Calculated properties

Within r2SCAN+rVV10, Rb2PoBr6 (P42/m) is found to have a calculated bandgap energy of 3.36 eV.
Within r2SCAN+U, Rb3CoO3Br (P-1) is found to have an atomic volume of 23.7 Å³/atom.
Within r2SCAN+U+rVV10, RaMnO(BO3) (Pnma) is found to have a formation enthalpy of -2.66 eV per atom.
tetragonal antiperovskite dilithium hydroxide chloride was studied in r2SCAN+rVV10, where its net magnetization equals 0.00 μB/atom.